Q: What does r2SCAN give for a neutral phosphorus vacancy (site 4 of 4) in Cu4GaP10 [R3m, rhombohedral] (vs. pure elements, 30 atoms/cell)?
A: The formation energy is 1.30 eV.

Task: estimate the HSE06 result for a neutral titanium-on-copper antisite defect in Hf2TiCu4Si4 [C2/m, monoclinic] (vs. pure elements, 33 atoms/cell) (remark: doubtful: it includes the strain energy of another functional's geometry).
Answer: formation energy 0.68 eV

Task: estimate the LDA result for a neutral Bi-on-Ni antisite (site 3 of 3) in Y4Ni3Bi8 [P-4m2] (30-atom cell, from the pure elements) (remark: doubtful: it includes the strain energy of another functional's geometry).
Answer: formation energy 1.41 eV

Q: What does PBEsol give for a neutral hydrogen interstitial in CsKSiH6 [F-43m, cubic] (vs. pure elements, 72 atoms/cell)?
A: The formation energy is 1.13 eV.

Q: What does vdW-DF2 give for a neutral aluminum vacancy (6-fold site) in Ir2Cu3Al3 [P3m1, trigonal] (vs. pure elements, 32 atoms/cell) (remark: doubtful: it includes the strain energy of another functional's geometry)?
A: The formation energy is 0.70 eV.

Q: What does r²SCAN+D3(BJ) give for a neutral arsenic-on-indium antisite defect (site 3 of 3) in In3Ga3As2Sb4 [P3m1, trigonal] (vs. pure elements, 36 atoms/cell) (remark: doubtful: it includes the strain energy of another functional's geometry)?
A: The formation energy is 1.92 eV.

Q: What does r2SCAN give for a neutral iodine-on-gold antisite defect in Ba2AuO2I [R-3m, rhombohedral] (vs. pure elements, 24 atoms/cell)?
A: The formation energy is -0.44 eV.

Task: estimate the MACE-MPA-0 (machine-learned potential) result for a neutral iridium-on-manganese antisite defect in MnIr3 [I4/mmm, tetragonal] (Ir-rich limit, 32-atom supercell).
Answer: formation energy 0.09 eV

Q: What does PBEsol give for a neutral zirconium vacancy (site 3 of 3) in Zr5S8 [C2/m, monoclinic] (Zr-rich limit, 26-atom supercell)?
A: The formation energy is 3.87 eV.

Task: estimate the LDA result for a neutral rubidium interstitial in Rb2VBr6 [Fm-3m, cubic] (vs. pure elements, 36 atoms/cell).
Answer: formation energy -1.30 eV

Task: estimate the r2SCAN result for a neutral barium vacancy (8-fold site) in Ba2SiS4 [P21/m, monoclinic] (vs. pure elements, 28 atoms/cell).
Answer: formation energy 7.96 eV

Task: estimate the PBEsol result for a neutral selenium vacancy (site 3 of 5) in Cd8Se5Te3 [P3m1, trigonal] (vs. pure elements, 48 atoms/cell).
Answer: formation energy 2.72 eV